Computed values

monoclinic ZrO2, Al dopant on a Zr site complexed with a Ga dopant on a Zr site, charge -1, spin 1/2, about C1 symmetry, nucleus: Zr with 7 O at 2.05 to 2.35 Å, 4.89 Å from the atom with the most spin
functional: DD-PBE0 on HSE06 geometries
remark: this charge is never the stable one; the isotropic part lacks core polarization
axial hyperfine parameter b of ⁹¹Zr (defined by A∥ = a + 2b): -0.41 MHz